Simulation summary

## In4TeSeS2 (space group R3m), +1.12% shear strain between [1-100] and [0001]
PBE+D3(BJ) results
energy relative to the unstrained structure: 0.122 meV per atom
shear stress: 0.122 GPa

## rhombohedral Sc6GaN7 (space group R-3m, #166)
GGA-PBEsol results
ρ_calc: 4.768 g cm⁻³
nearest-neighbor distance averaged over all atoms: 2.212 Å
a-axis length: 3.144 Å
c-axis length: 53.41 Å
mean distance between the gallium site and the 6 closest atoms: 2.164 Å

## orthorhombic Sr2HfZrO6 (space group Pmna, #53)
HSE06@PBE results
theoretical direct band gap: 5.553 eV

## orthorhombic Zr3NbTi4Si8 (space group Pmm2, #25)
GGA-PBEsol results
DOS within ~0.4 eV of E_F: 0.579 states/eV per atom